We ran rev-vdW-DF2 on orthorhombic AgBiPCl (space group #31) (under uniaxial strain of +1.5% in the [100] direction) and found that its calculated E<sub>g</sub>^dir is 0.683 eV.